Computed values

crystal, space group, case, method, remark, energy of the lowest plasmon for the best-conducting or the mean polarisation [eV]
Sr2Pd2GeP, "P-6m2, no. 187", -, "r2SCAN+rVV10, for the best-conducting or the mean polarisation", -, 3.53
LiCu2O3, "Pmmn, no. 59", -, "r2SCAN, for the best-conducting or the mean polarisation", above a zero of ε1 at 1.96 eV that is too damped to count, 5.32
NiZnGe, "F-43m, no. 216", -, "r2SCAN, for the best-conducting or the mean polarisation", above a zero of ε1 at 2.38 eV that is too damped to count, 16.42
GeSb (germanium antimonide), "Fm-3m, no. 225", -, "r2SCAN, for the best-conducting or the mean polarisation", -, 5.34
Mg5Hg3Ga2, "P4/mmm, no. 123", -, "r2SCAN, for the best-conducting or the mean polarisation", -, 11.59
ThW2SiC, Cmcm, -, "r2SCAN, for the best-conducting or the mean polarisation", above a zero of ε1 at 0.86 eV that is too damped to count, 17.39
AcB6, P6/mmm, -, "r2SCAN, for the best-conducting or the mean polarisation", -, 1.77
Li2Ag2Sn, "R-3m, no. 166", -, "r2SCAN, for the best-conducting or the mean polarisation", -, 10.10
Ca2Pd, "P-62m, no. 189", "wavelength: 633, thickness: 10", "PBEsol, for the best-conducting or the mean polarisation", -, 8.92
B19 TiPd, -, -, "r2SCAN, for the best-conducting or the mean polarisation", above a zero of ε1 at 1.98 eV that is too damped to count, 11.31
BaTe6, "P4/mmm, no. 123", -, "r2SCAN+rVV10, for the best-conducting or the mean polarisation", -, 13.49
ThPd2Si2, I4/mmm, -, "r2SCAN, for the best-conducting or the mean polarisation", -, 15.35
Ta2BS2, "P-3m1, no. 164", "wavelength: 633, thickness: 10", "PBE, for the best-conducting or the mean polarisation", -, 20.52
PbNbSe2, "P-6m2, no. 187", -, "r2SCAN, for the best-conducting or the mean polarisation", -, 7.49
BaMoN2, "P4/nmm, no. 129", -, "r2SCAN, for the best-conducting or the mean polarisation", above a zero of ε1 at 0.55 eV that is too damped to count, 12.06
KCu4As2, "R-3m, no. 166", "wavelength: 633, thickness: 10", "r2SCAN+rVV10, for the best-conducting or the mean polarisation", -, 1.47
TaTe3, "P21/m, no. 11", "wavelength: 633, thickness: 10", "r2SCAN, for the best-conducting or the mean polarisation", -, 18.39
BaSr3As2, "P-3m1, no. 164", -, "r2SCAN, for the best-conducting or the mean polarisation", -, 0.93
Li6NiZn2Ge3, "Imm2, no. 44", -, "r2SCAN, for the best-conducting or the mean polarisation", -, 1.72
NaBaNiGe, "Cmcm, no. 63", -, "r2SCAN, for the best-conducting or the mean polarisation", -, 8.37
K3PtAu2, "Cmcm, no. 63", -, "r2SCAN+rVV10, for the best-conducting or the mean polarisation", -, 5.42
PtZnSn, "F-43m, no. 216", "wavelength: 633, thickness: 10", "PBE, for the best-conducting or the mean polarisation", -, 13.89
YRh4Al6, P-6m2, -, "r2SCAN, for the best-conducting or the mean polarisation", -, 17.59
MgPt4In4, "R-3m, no. 166", -, "r2SCAN, for the best-conducting or the mean polarisation", -, 11.98
Ti4Pt3, "P4/mmm, no. 123", "wavelength: 633, thickness: 10", "PBEsol, for the best-conducting or the mean polarisation", -, 12.10
BaPtGa, "Pnma, no. 62", "wavelength: 633, thickness: 10", "PBE, for the best-conducting or the mean polarisation", -, 10.74
BaPd2Bi2, P4/nmm, -, "r2SCAN+rVV10, for the best-conducting or the mean polarisation", -, 10.68
MgIrAl2, "Cmcm, no. 63", "wavelength: 532, thickness: 10", "PBEsol, for the best-conducting or the mean polarisation", -, 17.53
In2MoS2, R3m, -, "r2SCAN+rVV10, for the best-conducting or the mean polarisation", above a zero of ε1 at 4.22 eV that is too damped to count, 9.24
PdTe, Fm-3m, "wavelength: 633, thickness: 10", "PBEsol, for the best-conducting or the mean polarisation", -, 17.15
Y2PtAg, Fm-3m, "wavelength: 633, thickness: 10", "PBEsol, for the best-conducting or the mean polarisation", -, 11.06
Nb3SiB5, "P-62m, no. 189", -, "r2SCAN, for the best-conducting or the mean polarisation", -, 22.67